First-principles data

According to r2SCAN, CaCd4O5 [I4/m] has a shortest Cd–O distance of 2.33 Å and a shortest Ca–O distance of 2.37 Å.
At the r2SCAN level, SrCu3Ge2 [C2/m] shows a resistivity–mean free path product along the worst axis of 31.3 ×10⁻¹⁶ Ω m².
According to r2SCAN, Fe1 Ni6 Ti1 [P4/mmm, tetragonal] has a normalized volume derivative of the magnetic moment, (V/M)(dM/dV) of 0.71 and a bulk modulus (K) of 211 GPa.
According to r2SCAN+SOC, Cd1 Cl6 K1 Rb3 [R-3c, rhombohedral] has a valence-band spin splitting Δ_v of 0.00 meV, a valence-band spin-splitting coefficient α of 0.00 eV Å, a spin splitting of the conduction band of 0.00 meV and a coefficient α of the linear-in-k spin splitting in the conduction band of 0.00 eV Å.